| compound | space group | system | theory | remark | result |
|---|---|---|---|---|---|
| titanium disilicide | Cmcm, No. 63 | C49, axes ordered a < c < b, (010)[001] shear, other stress components relaxed | r²SCAN | - | lowest phonon frequency (over a small supercell's wavevectors without the translations, negative if imaginary, at 17.5% shear strain) 0.85 THz |
| iron monoaluminide | Pm-3m, No. 221 | shear plane (112), shear direction [-1-11], remaining stresses zero | r²SCAN | a lower, probably false magnetic state was set aside; run without spin, though a magnetic state lies lower at the highest stress; past the first instability in r2SCAN | lowest phonon frequency (over a small supercell's wavevectors without the translations, negative if imaginary, at 10.5% shear strain) -2.01 THz; lowest phonon frequency (over a small supercell's wavevectors without the translations, negative if imaginary, at 14% shear strain) -3.09 THz; lowest phonon frequency (over a small supercell's wavevectors without the translations, negative if imaginary, at 24.5% shear strain) -5.21 THz |
| zirconium carbide | Fm-3m, No. 225 | tensile loading in the [100] direction, uniaxial stress state | r²SCAN | past the first instability in r2SCAN | lowest phonon frequency (over a small supercell's wavevectors without the translations, negative if imaginary, at 10% tensile strain) -2.63 THz; lowest phonon frequency (over a small supercell's wavevectors without the translations, negative if imaginary, at 15% tensile strain) -5.74 THz |
| Ru | P63/mmc | in shear on (11-20) along [0001], other stresses relaxed | r²SCAN | past the first instability in r2SCAN | lowest phonon frequency (over a small supercell's wavevectors without the translations, negative if imaginary, at 14% shear strain) -3.44 THz |
| nickel trialuminide | Pnma, No. 62 | cementite-type structure, axes c < a < b, in tension along [010], other stresses relaxed | r²SCAN | - | lowest phonon frequency (of the zone-centre optical modes, negative if imaginary, at 7.5% tensile strain) 3.32 THz; lowest phonon frequency (of the zone-centre optical modes, negative if imaginary, at 10% tensile strain) 3.10 THz |
| cadmium selenide | P63mc, No. 186 | wurtzite, (0001)[2-1-10] shear, all other stress components relaxed | r²SCAN | - | lowest phonon frequency (over a small supercell's wavevectors without the translations, negative if imaginary, at 24.5% shear strain) 0.55 THz |
| titanium aluminide | P4/mmm, No. 123 | L1_0 structure, uniaxial compression along [110], other stresses relaxed | r²SCAN | - | lowest phonon frequency (over a small supercell's wavevectors without the translations, negative if imaginary, at 12% compressive strain) 0.62 THz |
| scandium nitride | Fm-3m, No. 225 | shear plane (001), shear direction [110], remaining stresses zero | r²SCAN | past the first instability in r2SCAN | lowest phonon frequency (over a small supercell's wavevectors without the translations, negative if imaginary, at 21% shear strain) -4.38 THz |
| trinickel silicide | Pm-3m, No. 221 | L12-ordered, fully relaxed [111] tensile test | r²SCAN | past the first instability in r2SCAN | lowest phonon frequency (over a small supercell's wavevectors without the translations, negative if imaginary, at 10% tensile strain) -1.12 THz; lowest phonon frequency (over a small supercell's wavevectors without the translations, negative if imaginary, at 17.5% tensile strain) -4.44 THz |
| ZrN | Fm-3m | in shear on (110) along [001], other stresses relaxed | r²SCAN | - | lowest phonon frequency (over a small supercell's wavevectors without the translations, negative if imaginary, at 24.5% shear strain) 2.88 THz |
| silicon carbide | F-43m, No. 216 | shear plane (110), shear direction [001], remaining stresses zero | r²SCAN | - | lowest phonon frequency (over a small supercell's wavevectors without the translations, negative if imaginary, at 24.5% shear strain) 6.78 THz |
| gallium antimonide | F-43m, No. 216 | shear plane (001), shear direction [110], remaining stresses zero | r²SCAN | - | lowest phonon frequency (over a small supercell's wavevectors without the translations, negative if imaginary, at 24.5% shear strain) 1.49 THz |